Simulation summary

compound & space group & case & theory & remark & energy above the most favorable binding site at the step [eV] \\
\hline
hexagonal ruthenium & P63/mmc, no. 194 & adsorbed atomic I on the (0001) surface, unreconstructed, with the A step (close-packed, with a square microfacet), on the vicinal (01-19) surface with terraces 10.5 Å wide on average, between A and B steps in turn, one I per 8.1 Å of step, with I at the step, in an fcc hollow, bonded to 1 Ru of the step's edge and 2 Ru of the terrace & DFT-PBEsol & not checked against measurements; on a coarse k-mesh; may be a saddle & 0.26 \\